DFT results

Formula & Case & Method & Minimum bond length from adsorbed-species nitrogen to surface iridium [Å] & max. N-H bond length (adsorbate) [Å] \\
\hline
NH$_{3}$ on MeCp-covered Ir(211) (MeCp coverage 1.6 nm⁻²) & cell cross-section 1.82 nm^2 & rev-vdW-DF2 & 2.15 & 1.03 \\